DFT results

formula  space group  system  method  remark  binding energy (positive if they attract) [eV]
Cu  Fm3̄m, no. 225  substitutional-interstitial Co-C pair (Co on the Cu site), 108-site supercell, 1.77 Å apart, sharing 4 host neighbours, C beside 5 Cu  r2SCAN  not checked against measurements; the functionals find different magnetic states; a lower filling of the d orbitals may be missing  0.554